[DFT-r2SCAN] rhombohedral BaSbO3 (R-3, No. 148) (remark: doubtful): m_e* = 0.28 m_e
[DFT-HSE06] TbAgTe2 (P-421m), (100) surface, 13.9 Å film (remark: not the ground state): EA = 4.5 eV
[MS1] monoclinic ZrMo2O8 (C2/m, No. 12), tantalum dopant on a zirconium site (TaZr), 1 in 4 (remark: doubtful: it includes the strain energy of another functional's geometry): ΔE_sub = 2.6 eV
[DFT-PBEsol] ZrVGe (I4/mmm), Ti substituting for V, 1 in 10: ΔE_sub = -0.3 eV
[DFT-HSE06] Mg26MnSe27 (F-43m): length of lattice vector a = 17.86 Å
[DFT-r2SCAN] orthorhombic CoAsO4 (Imma, No. 74), (110) surface, 6.0 Å film: EA = 5.0 eV
[rVV10] orthorhombic Mo3VSe8 (Imm2, No. 44): DOS within ~0.4 eV of E_F = 0.385 states/eV per atom
[DFT-HSE06] monoclinic Pd5Au (C2/m, No. 12) (remark: doubtful: it includes the strain energy of another functional's geometry): E_form = 0.0 eV/atom
[DFT-r2SCAN] cubic ordered FeGa0.5Al0.5 (Pm-3m, No. 221): length of lattice vector a = 5.868 Å
[DFT-PBEsol] rhombohedral Cs2Sn2O3 (R-3m, No. 166): G_VRH = 18.24 GPa, isotropic Young's modulus in the Voigt–Reuss–Hill (VRH) scheme = 43.91 GPa, c11 = 79.59 GPa, c12 = 21.18 GPa
[DFT-PBEsol] Ti2TaRh3 (P4/mmm): c33 = 297.2 GPa, c44 = 79.23 GPa, Poisson's ratio (Voigt–Reuss–Hill average) = 0.362, longitudinal wave speed c_L in a polycrystal = 5.406 km/s, aggregate shear-wave velocity V_S = 2.516 km/s, θ_D from elastic constants = 344.3 K
[HISS+SOC] orthorhombic Ga3PAs2 (C2221, No. 20), (110) surface, 15.9 Å film: calculated band-gap energy = 1.7 eV